| Compound | Case | Functional | Density of states within about 0.2 eV of the Fermi level [states/eV per atom] | Mean Fermi velocity [10⁵ m/s] |
|---|---|---|---|---|
| CdI2-type palladium ditelluride | external pressure of 1.5 GPa | rVV10 | 0.518 | 6.332 |